With PET-MAD-S 1.6 (machine-learned potential), we obtain for Zn substituting for In (site 1 of 3) in CoIn6 (P4/mmm) (1 in 24) a substitution energy E_sub of 0.24 eV.

With r2SCAN meta-GGA, we obtain for Bi substituting for Nb in PbNbF6 (Fm-3m) (1 in 4) a N(E) within ~0.4 eV of E_F of 0.742 states/eV per atom.

With r2SCAN meta-GGA, we obtain for W5Al (C2/m) an atomic volume of 15.7 Å³ per atom.

With DFT-LDA, we obtain for Ir at the W position in tungstenite (tungsten disulfide) (#194) (1 in 8) (remark: doubtful: it includes the strain energy of another functional's geometry) a substitution energy E_sub of 4.09 eV.

With PET-OMAD-S (machine-learned potential), we obtain for Ti5Pt (#10) a K_0 of 121 GPa.

Calculations on Au3Ag2In (#187) with SevenNet-l3i5 (machine-learned potential) yield a frequency of the lowest Γ-point optical mode (negative values denote imaginary frequencies) of 22.87 1/cm.

Calculations on a neutral Ru vacancy (site 4 of 4) in TaNbRu4Rh2 (Pmm2) (32-atom cell, from the pure elements) with HSE06 hybrid DFT (remark: doubtful: it includes the strain energy of another functional's geometry) yield an E_f of 2.49 eV.

With r2SCAN meta-GGA, we obtain for Ni2AlP (#14) an atomic volume of 12.2 Å³ per atom.

With DFT (PBEsol), we obtain for the Sc5Ga2N7(001) surface (#12) (13.7 Å film) a VBM depth below vacuum of 3.73 eV.

With PET-OMat-S (machine-learned potential), we obtain for Pd3Au3Ag3InSn5 (R3) an atomic volume of 21.1 Å³ per atom.

With HSE06 hybrid DFT, we obtain for the hafnium digermanide(110) surface (#63) (11.0 Å film) a work function of 3.28 eV.

Calculations on Sc at the Ti position in ordered Zr0.2Ti0.8 (#12) (1 in 24) with HSE06 hybrid DFT yield a N(E) within ~0.4 eV of E_F of 1.021 states/eV per atom.